Crystal  Symmetry  Case  Functional  Volume [Å^3/atom]
Fe3Ni5  R-3m  at 2.5 GPa  EAM (force field)  11.0